DFT-r2SCAN gives epsilon-niobium(III) nitride (P6$_3$/mmc) (started as P63/mmc (form 1)) a density of states within about 0.2 eV of the Fermi level of 0.668 states/eV per atom.
DFT-PBEsol predicts that LaLuCO (R3m) has a volume of 16.0 Å³/atom.
DFT-PBEsol predicts that Ni2In-type dirubidium sulfide has a lattice constant a of 5.471 Å, a lattice constant c of 7.343 Å, a density of 3.541 g/cm³ and a mean distance to the nearest neighbour of 3.324 Å. As measured, Rb2S (Fm-3m) has a density of 2912 kg/m³ (298 K).
DFT-r2SCAN gives PtPdSi2 (Pmn21) (+1.5% uniaxial strain along [010]) a density of states within about 0.2 eV of the Fermi level of 0.229 states/eV per atom, an energy relative to the unstrained cell of 1.923 meV/atom and a uniaxial stress, positive in tension of 2.659 GPa.
MACE-MPA-0+D3(BJ) (machine-learned potential) predicts that In2Al2PSb3 (Pmm2) has a volume of 29.0 Å³/atom.
DFT (LDA) gives InCrO$_3$ (Pna2$_1$) (+2.4% biaxial strain in the (100) plane) a net magnetic moment of 0.60 μB/atom.
DFT-PBEsol gives Zn2AlTaO6 (Fm-3m) a formation energy of -1.91 eV/atom.
DFT-r2SCAN gives a sheet of gallium monosulfide an electron affinity of 3.64 eV.
DFT-r2SCAN gives BaAl$_2$ZrO$_6$ (R32) a density of 5.794 g/cm³, a mean distance to the nearest neighbour of 1.996 Å, a lattice constant a of 5.345 Å, a lattice constant c of 13.15 Å and a mean distance from the Zr site to its 3 nearest neighbours of 2.071 Å.
DFT-r2SCAN predicts that NaCu2 (P6/mmm) has a density of 5.563 g/cm³, a mean distance to the nearest neighbour of 2.562 Å, a lattice constant a of 4.493 Å, a lattice constant c of 2.562 Å and a mean distance from the Na site to its 12 nearest neighbours of 2.838 Å.
DFT-PBEsol gives Pt$_2$GeSi (P2$_1$/m) (-0.5% biaxial strain in the (001) plane) a density of states within about 0.2 eV of the Fermi level of 0.247 states/eV per atom, an energy relative to the unstrained cell of 0.762 meV/atom and a mean in-plane stress, positive in tension of -1.314 GPa.
rev-vdW-DF2 gives Sc$_2$GeSb$_2$Se$_7$ (P$\bar{3}$m1) (remark: doubtful) a hole mass (harmonic mean over directions) of 0.638 m_e.
DFT-PBE predicts that Ta2AsP (Imm2) (+4.5% uniaxial strain along [010]) (remark: doubtful: the average over energy may be far from the value at the Fermi level itself, and can even change the other way) has a density of states within about 0.2 eV of the Fermi level of 0.141 states/eV per atom.
DFT (LDA) predicts that TaWSSe$_3$ (P3m1) (-1% uniaxial strain along [11-20]) has a density of states within about 0.2 eV of the Fermi level of 0.451 states/eV per atom.
DFT-PBE gives PtCuAl2 (P21) (+1.2% shear strain between [100] and [010]) a density of states within about 0.2 eV of the Fermi level of 0.255 states/eV per atom.
DFT-PBE gives VWSe$_2$Te$_2$ (P$\bar{6}$m2) (on the lattice of TaWSe2Te2) a net magnetic moment of 0.16 μB/atom.
DFT-PBEsol predicts that BaCaHf$_2$O$_6$ (P4/mmm) (at 3 GPa) has a volume of 13.7 Å³/atom.
RPBE predicts that Co$_2$NiSn$_2$S$_2$ (C2/m) (+2% uniaxial strain along [001]) has a density of states within about 0.2 eV of the Fermi level of 0.758 states/eV per atom.
DFT-r2SCAN gives ZrTi$_3$N$_4$ (Cmmm) (-0.8% biaxial strain in the (001) plane) a volume of 10.1 Å³/atom.
DFT-PBE gives BeZnO$_2$ (P3m1) (-1.5% biaxial strain in the (0001) plane) a lowest optical phonon at the zone centre (negative if imaginary) of 174.9 cm⁻¹, a mean electronic relative permittivity of 3.884, a long-wavelength refractive index (mean over directions) of 1.971 and a birefringence (extraordinary less ordinary index) of 0.071.
MACE-MPA-0 (machine-learned potential) gives AgIn (P$\bar{6}$m2) a volume of 21.2 Å³/atom.
DFT-PBE gives SnGe$_2$Se$_3$ (P$\bar{3}$m1) a volume of 24.2 Å³/atom.
HSE06@PBE predicts that MgCdZn$_4$O$_6$ (P2/m) (-0.8% biaxial strain in the (001) plane) has a calculated band gap of 2.42 eV.
DFT-PBEsol predicts that PtNi$_2$ (Immm) (-3% uniaxial strain along [100], other dimensions held) has a calculated band gap of 0.00 eV.